First-principles data

compound, symmetry, case, method, remark, result
an extra Ge atom in amorphous Si3N4, -, "charge +4, Fermi level at mid-gap, mean over cells' lowest sites", r2SCAN, not checked against measurements; a learned potential made the glass; the guest binds to a flaw of the glass in some cells, dissolution energy relative to bulk Ge 7.11 eV; insertion energy relative to an isolated Ge atom 3.24 eV
W (wolfram), Im3̄m, "phosphorus interstitial (Pᵢ), most stable site, P next to 6 W, P taken from PH3 with release of H2", RPBE on rescaled r2SCAN geometries, not checked against measurements, E_sol (no ZPE) 5.59 eV; ΔE_sol (with r2SCAN ZPE correction) 5.46 eV